- La3BiO4I4 [Pmm2]: r2SCAN formation energy per atom -2.6 eV/atom